Crystal	Symmetry	Functional	ΔH_mix relative to Hg4S2SeTe (Cm) and Mg4S2SeTe (Cm) [meV per atom]
Mg2Hg2S2SeTe	Cm	hybrid DFT (HSE06)	12.79